Crystal  Space group  Functional  Volume per atom [A^3/atom]
Ti2TaGaH  P4/mmm  r2SCAN  13.5
LuPd2Cu2  Cmmm  PBEsol  14.8
ordered GaSe0.75S0.25  P2/m  HSE06+D3  23.3
antimony phosphide (SbP)  Fm-3m  r2SCAN  22.0